Simulation summary

When CoPtOSe (R3m) (-1.2% isotropic strain within the (10-10) plane) is calculated with PET-OMAD-S (machine-learned potential), the average volume per atom is 13.2 Å³/atom.
We ran PBE+D3(BJ) on CrMoS4 (P-6m2) (-1.2% isotropic strain within the (0001) plane) and found that its average volume per atom is 16.2 Å³/atom.